formula  case  method  remark  site fraction with stable q = +2 [%]
oxygen vacancy occupied by two hydrogen atoms in low-density amorphous InGaZnO<sub>4</sub> (5.53 g/cm³)  8 sampled sites that can trap electrons, Fermi level at the conduction band minimum  r2SCAN  a learned potential made the glass; not checked against measurements  100
V_O-2H complex in a-InGaZnO with In:Ga:Zn = 1:2:1  8 sampled sites that can trap electrons, Fermi level at the conduction band minimum  HSE06 (relaxed in HSE06)  a learned potential made the glass; not checked against measurements  100